Task: estimate the optB88-vdW//rev-vdW-DF2 result for adsorbed MoO$_2$Br$_2$ on Mo(110) (remark: the same calculation in rev-vdW-DF2 missed its lab check on binding energies).
Answer: free energy of adsorption with harmonic vibrational contributions at 200 °C and 10 Pa -3.94 eV, free energy of adsorption with harmonic vibrational contributions at 300 °C and 10 Pa -3.65 eV and free energy of adsorption with harmonic vibrational contributions at 400 °C and 10 Pa -3.37 eV